Task: estimate the GGA-PBEsol result for ordered Mg0.5Cd0.5Se (P-4m2, tetragonal) (-3.6% (001) biaxial strain).
Answer: energy relative to the unstrained cell 10.20 meV/atom and mean in-plane stress, positive in tension -1.703 GPa

Q: What does LDA give for cubic CaSiO3 perovskite (Pm-3m, cubic) (+2% uniaxial strain parallel to [001])?
A: The energy relative to the unstrained cell is 3.242 meV/atom and the uniaxial stress, positive in tension is 5.751 GPa.

Task: estimate the LDA result for Rb2MgGeTe4 (I-42m, tetragonal) (+0.8% (100) biaxial strain).
Answer: energy relative to the unstrained cell 0.631 meV/atom and mean in-plane stress, positive in tension 0.381 GPa

Q: What does MACE-MPA-0 (machine-learned potential) give for ordered MgSe0.5Te0.5 (I-42d, tetragonal) (+2.4% (001) biaxial strain)?
A: The energy relative to the unstrained cell is 4.264 meV/atom and the mean in-plane stress, positive in tension is 0.916 GPa.

Q: What does PET-OMAD-S+D3(BJ) (machine-learned potential) give for Rb2NaInI4 (P2/m, monoclinic) (-1.5% (100) biaxial strain)?
A: The energy relative to the unstrained cell is 0.781 meV/atom and the mean in-plane stress, positive in tension is -0.214 GPa.

Q: What does MACE-MPA-0 (machine-learned potential) give for ordered AlAs0.5Sb0.5 (P3m1, trigonal) (+1% equibiaxial strain in (0001), other strain components zero)?
A: The energy relative to the unstrained cell is 2.235 meV/atom and the mean in-plane stress, positive in tension is 1.312 GPa.

Q: What does vdW-DF2 give for ordered MgS0.5Se0.5 (P-4m2, tetragonal) (+2.4% uniaxial strain parallel to [001])?
A: The energy relative to the unstrained cell is 1.622 meV/atom and the uniaxial stress, positive in tension is 0.850 GPa.

Q: What does PET-MAD-S 1.6 (machine-learned potential) give for FrCsPb2F6 (Fm-3m, cubic) (-2.4% equibiaxial strain in (111), other strain components zero)?
A: The energy relative to the unstrained cell is 8.517 meV/atom and the mean in-plane stress, positive in tension is -2.619 GPa.

Task: estimate the r²SCAN result for Li2RaGeSe4 (I-42m, tetragonal) (-1.6% (001) biaxial strain).
Answer: energy relative to the unstrained cell 2.831 meV/atom and mean in-plane stress, positive in tension -1.057 GPa

Task: estimate the WC result for BaS2 (Immm, orthorhombic) (+2.4% (010) biaxial strain).
Answer: energy relative to the unstrained cell 8.179 meV/atom and mean in-plane stress, positive in tension 1.772 GPa

Task: estimate the GGA-PBEsol result for Cd2Sn2P3Sb (C2) (+4.5% biaxial strain in the (010) plane, other dimensions held).
Answer: energy relative to the unstrained cell 38.75 meV/atom and mean in-plane stress, positive in tension 4.626 GPa

Q: What does MEAM (force field) give for VPd7 (I4/mmm) (+1% uniaxial strain along [110])?
A: The energy relative to the unstrained cell is 0.699 meV/atom and the uniaxial stress, positive in tension is 1.493 GPa.

Task: estimate the SCAN result for RbMgAgTe2 (I-4m2, tetragonal) (+1% uniaxial strain parallel to [001]).
Answer: energy relative to the unstrained cell 0.249 meV/atom and uniaxial stress, positive in tension 0.318 GPa

Q: What does GGA-PBEsol give for Bi4O7 (P-1, triclinic) (+1% (001) biaxial strain)?
A: The energy relative to the unstrained cell is 1.351 meV/atom and the mean in-plane stress, positive in tension is 1.358 GPa.

Q: What does MACE-MPA-0+D3(BJ) (machine-learned potential) give for zircon-type YVO4 (+4.5% shear, axes [001] and [100])?
A: The energy relative to the unstrained cell is 3.432 meV/atom and the shear stress is 1.758 GPa.

Task: estimate the LDA result for TlInSeCl6 (I-4, tetragonal) (-2.4% uniaxial strain parallel to [001]).
Answer: energy relative to the unstrained cell 1.045 meV/atom and uniaxial stress, positive in tension -0.559 GPa